DFT results

1. HfO$_{2}$ (space group Pca2$_{1}$, No. 29), nitrogen substituting for oxygen neighboring scandium substituting for hafnium, C1-symmetric defect at the 3-fold O site, q = +1: HSE06 at r2SCAN's lattice d(N–O) at the defect 1.384 angstrom
2. m-ZrO$_{2}$, lanthanum substituting for zirconium neighboring nitrogen substituting for oxygen, C1-symmetric defect at the 4-fold O site, q = 0: RPBE at r2SCAN's lattice d(N–O) at the defect 1.519 angstrom